Calculated properties

Calculations on SrIn$_3$Bi$_2$ (No. 12) with r²SCAN+rVV10 yield a minimum In–Bi interatomic distance of 2.99 Å, a distance between nearest indium atoms of 3.15 Å and a minimum Sr–Bi interatomic distance of 3.44 Å.
With r2SCAN, we obtain for ordered Mg$_{0.5}$Hg$_{0.5}$S (No. 33) a cell volume per atom of 24 A^3/atom.